When rhombohedral Fe6 N2 Si3 (#166) (pressurized to 6 GPa) is calculated with PBEsol, the average DOS within approximately ±0.4 eV of the Fermi level is 0.862 states/eV per atom, the near-E_F spin polarization is -11.41 % and the largest single-site spin moment (m_max) is 1.784 μ_B.
We ran r2SCAN on Sc3Pd2Cu (P-3m1) and found that its average DOS within approximately ±0.4 eV of the Fermi level is 0.662 states/eV per atom, its G_Hill is 37.94 GPa, its VRH Young's modulus is 102.3 GPa, its c11 is 166.2 GPa, its c12 is 87.86 GPa and its c13 is 83.07 GPa.
When tetragonal Bi2 Mn3 O2 Sr2 (#139) (FM) is calculated with r2SCAN, the average DOS within approximately ±0.4 eV of the Fermi level is 0.402 states/eV per atom, the near-E_F spin polarization is -31.54 % and the largest single-site spin moment (m_max) is 4.165 μ_B.
We ran PBEsol on V11Fe (Immm) and found that its average DOS within approximately ±0.4 eV of the Fermi level is 1.331 states/eV per atom, its G_Hill is 45.44 GPa, its VRH Young's modulus is 127.0 GPa, its VRH Poisson's ratio is 0.398, its aggregate compressional wave velocity V_P is 6.292 km s⁻¹ and its transverse wave speed c_T in a polycrystalline solid is 2.591 km s⁻¹.
We ran vdW-DF-cx on ScCrB4 (Cmmm) and found that its average DOS within approximately ±0.4 eV of the Fermi level is 0.241 states/eV per atom.
We ran r²SCAN+SOC on orthorhombic Nb1 Ta6 W5 (#71) and found that its average DOS within approximately ±0.4 eV of the Fermi level is 0.862 states/eV per atom.
We ran r2SCAN on rhombohedral Ag6 Ta7 (#166) and found that its average DOS within approximately ±0.4 eV of the Fermi level is 0.767 states/eV per atom.
We ran LDA on trigonal C2 Ge1 Pb1 (#156) and found that its average DOS within approximately ±0.4 eV of the Fermi level is 0.122 states/eV per atom.
When monoclinic As3 Hg3 Pb2 Sb3 Sn1 (#8) is calculated with HSE06, the average DOS within approximately ±0.4 eV of the Fermi level is 0.107 states/eV per atom.
When orthorhombic ordered CuSn0.5Si0.5P2 (#42) is calculated with N12, the average DOS within approximately ±0.4 eV of the Fermi level is 0.404 states/eV per atom.
We ran rMS-RPBEl on hexagonal B1 Pt4 U1 (#191) (remark: doubtful: the cells may be in different spin or electronic states, so their differences needn't come from the stated change) and found that its average DOS within approximately ±0.4 eV of the Fermi level is 1.126 states/eV per atom, its near-E_F spin polarization is 70.34 % and its largest single-site spin moment (m_max) is 2.150 μ_B.
We ran HSE06 on trigonal Ge1 Hf3 Sn2 (#156) and found that its average DOS within approximately ±0.4 eV of the Fermi level is 0.616 states/eV per atom.
When hexagonal P2 Sc3 Sn1 (#194) is calculated with rMS-RPBEl, the average DOS within approximately ±0.4 eV of the Fermi level is 0.268 states/eV per atom.
We ran SOGGA11 on orthorhombic N6 Ta1 Ti1 Zr4 (#38) ((100) plane strained biaxially by +2%) and found that its average DOS within approximately ±0.4 eV of the Fermi level is 0.332 states/eV per atom.
When monoclinic Mo1 Re1 S4 (#11) (pressurized to 4 GPa) is calculated with r²SCAN+D3(BJ), the average DOS within approximately ±0.4 eV of the Fermi level is 0.269 states/eV per atom.
We ran vdW-DF2 on orthorhombic Al2 Ca4 Cu5 Zn1 (#38) and found that its average DOS within approximately ±0.4 eV of the Fermi level is 0.474 states/eV per atom.
We ran r²SCAN+D3(BJ) on trigonal Mo3 S5 Te3 Zr1 (#156) and found that its average DOS within approximately ±0.4 eV of the Fermi level is 0.206 states/eV per atom, its near-E_F spin polarization is 25.32 % and its largest single-site spin moment (m_max) is 0.395 μ_B.
When monoclinic Hg1 In4 S3 (#13) is calculated with PBEsol, the average DOS within approximately ±0.4 eV of the Fermi level is 0.293 states/eV per atom.
We ran vdW-DF2 on cubic Ni5 Pt3 Sn4 Zr4 (#215) and found that its average DOS within approximately ±0.4 eV of the Fermi level is 0.642 states/eV per atom.
We ran r2SCAN on Zn5Ir6Al (Immm) (-2% uniaxial strain along [100]) and found that its average DOS within approximately ±0.4 eV of the Fermi level is 0.652 states/eV per atom, its ΔE vs. the undeformed cell is 4.834 meV per atom and its uniaxial stress (+ tensile, − compressive) is -5.658 GPa.
When orthorhombic ordered ZrS0.5Se1.5 (#25) is calculated with GFN1-xTB (tight binding) (remark: doubtful: it relaxed to a cell whose proportions differ from the given one's by over 8%), the average DOS within approximately ±0.4 eV of the Fermi level is 0.961 states/eV per atom.
When triclinic In3 Pd4 Sn3 (#2) is calculated with HSE06, the average DOS within approximately ±0.4 eV of the Fermi level is 0.298 states/eV per atom.
When Cd3Al2O6 (R3m) is calculated with vdW-DF3-opt2, the average DOS within approximately ±0.4 eV of the Fermi level is 0.190 states/eV per atom.
We ran PBEsol on VMnPt4Al2 (P4mm) and found that its average DOS within approximately ±0.4 eV of the Fermi level is 0.685 states/eV per atom and its largest single-site spin moment (m_max) is 3.603 μ_B.